Simulation summary

With r²SCAN+rVV10, we obtain for spinel ZnCr2O4 a total magnetic moment per atom of 0.00 μB per atom.
Calculations on In17Al18SiP36 (#6) with r²SCANh yield a total magnetic moment per atom of 0.00 μB per atom.